Computed values

RPBE at r2SCAN's lattice run on CuAu-I ordered InGaAs2 in P-4m2, S on As's site next to Zn on Ga's site, In and Ga in alternate (001) planes (the real alloy is mostly random), charge 0, Cs symmetry finished: length of the S–Ga bond at the defect center in a supercell of 64 lattice sites with single-k-point sampling = 2.463 Å